Computed values

A Ga atom (bonded to 2 N at 1.89 to 1.95 Å and 2 O at 1.96 to 2.00 Å; 2.0 Å from the defect's centre; 0.8 Å into the GaN from the interface at the Ga face (0001) of GaN) at an N vacancy (charge +1; 1.3 Å into the GaN from the interface at the Ga face (0001) of GaN) in a stack of SiO2 on polar GaN surfaces was studied in DFT-HSE06 (remark: one small model of the interface; atoms move off their sites), where its ground-state Ga partial charge from intrinsic atomic orbitals equals 1.04 e. A Ga atom (bonded to 3 O at 1.87 to 1.96 Å and 1 Zn at 2.45 Å; 1.5 Å from the defect's centre; 0.5 Å into the amorphous InGaZnO4 from the interface) at an O vacancy (charge 0; 0.2 Å into the amorphous InGaZnO4 from the interface) in a stack of amorphous Al2O3 on amorphous InGaZnO4 was studied in DFT-HSE06 (remark: one small model of the interface), where its ground-state Ga partial charge from intrinsic atomic orbitals equals 0.43 e. A Ga atom (bonded to 4 O at 1.85 to 1.93 Å; 2.3 Å from the defect's centre; 1.1 Å into the amorphous InGa3Zn2O8 from the interface) at an O vacancy with added 2 H (charge +4; 0.4 Å into the amorphous Al2O3 from the interface) in a stack of amorphous Al2O3 on amorphous InGa3Zn2O8 was studied in DFT-HSE06 (remark: one small model of the interface; includes a wider rearrangement of the stack; an unsure alignment; the passivant doesn't stay bonded at the defect), where its ground-state Ga partial charge from intrinsic atomic orbitals equals 1.12 e. Within DFT-HSE06, a Ga atom (bonded to 3 O at 1.82 to 1.96 Å and 1 N at 1.91 Å; bonded to the added N; 4.1 Å into the amorphous InGaZnO4 from the interface) at an O vacancy with added N (charge +1; 2.2 Å into the amorphous InGaZnO4 from the interface) in a stack of amorphous SiO2 on amorphous InGaZnO4 (model 2) (remark: one small model of the interface; includes a wider rearrangement of the stack; atoms move off their sites) is found to have a ground-state Ga partial charge from intrinsic atomic orbitals of 1.02 e.